perovskite lanthanum indate (+2.4% biaxial strain in the (001) plane) was studied in SCAN, where its calculated band gap E_g equals 3.18 eV.

layered LiNiO2 (R-3m) (at 4 GPa) was studied in DFT-r2SCAN, where its unit cell dimension a equals 2.837 angstrom, its lattice parameter c equals 13.89 angstrom, its volumetric mass density equals 5.025 g/cc, its nearest-neighbor distance averaged over all atoms equals 1.976 angstrom, its shortest O–neighbor distance in the first coordination shell equals 1.944 angstrom and its longest O bond length in the first coordination shell equals 2.071 angstrom. In experiments on LiNiO2 (O3 layered, rhombohedral, R-3m) at ambient pressure, a = 2.887, c = 14.227 Å. In experiments on LiNiO2 (R-3m) at ambient pressure, the density is 4.78 g/cm³.

tetragonal yttrium dicarbide (I4/mmm) (+1.8% shear strain between [100] and [001]) was studied in DFT (LDA), where its near-Fermi-level density of states (DOS, window half-width ≈ 0.2 eV) equals 0.259 states/eV per atom and its average Fermi velocity equals 9.271 10⁵ m/s.

Within PET-MAD-S 1.6 (machine-learned potential), Nb10Ge7 (niobium germanide) (P-31m) is found to have a volume of 16.8 Å3/atom.

Rb2KCu3Sb2 (rubidium potassium copper antimonide) (R-3m) was studied in DFT-HSE06, where its calculated band gap E_g equals 1.89 eV.

TaV5Rh2 (P-4m2) (-2% biaxial strain in the (001) plane) was studied in PET-OMAD-S (machine-learned potential), where its energy relative to the unstrained structure equals 15.51 meV atom⁻¹ and its direction-averaged in-plane stress σ_ip (positive for tension) equals -9.353 GPa.

Within DFT-r2SCAN, MoNi3Cu4 (P-4m2) is found to have a magnetic moment of 0.24 μB/atom.

TaWN2 (tantalum tungsten nitride) (P-3m1) was studied in DFT (LDA) (remark: doubtful: it includes the strain energy of another functional's geometry), where its formation energy equals -0.99 eV per atom.